Computed values

intermetallic NbMoAl10 [R-3], neutral molybdenum on the niobium site, 48-atom cell by GGA-PBEsol => density of states within about 0.4 eV of the Fermi energy 0.227 states/eV per atom
Ta8N5 (tantalum nitride) [P4/mmm] by GGA-PBE => density of states within about 0.4 eV of the Fermi energy 0.517 states/eV per atom
HfSnS2Se2 [P2/m], neutral S vacancy, under +0.5% of biaxial strain in the (100) plane, 24-atom cell by DFT-LDA => density of states within about 0.4 eV of the Fermi energy 0.176 states/eV per atom
Heusler Co2MnSi [Fm-3m], mercury-on-silicon substitution, 1 in 8 by r²SCAN => density of states within about 0.4 eV of the Fermi energy 0.353 states/eV per atom, total magnetic moment per cell 38.17 μ_B, largest on-site spin moment 3.130 μ_B